Simulation summary

Calculations on MgCd2BeSSe3 in Pm with DFT (PBEsol) (remark: without LO-TO splitting) yield an ω_max(Γ) of 440 1/cm.
Calculations on ZrAl2 in P6/mmm (-1.5% uniaxial strain along [1-100]) with PET-MAD-S 1.6 (machine-learned potential) (remark: without LO-TO splitting) yield an ω_max(Γ) of 416 1/cm.
Calculations on Ba2ZrGeO6 in No. 225 with r2SCAN meta-GGA (remark: without LO-TO splitting) yield an ω_max(Γ) of 754 1/cm.
With optPBE-vdW, we obtain for In3Al2AsSb4 in No. 160 (remark: without LO-TO splitting) an ω_max(Γ) of 331 1/cm.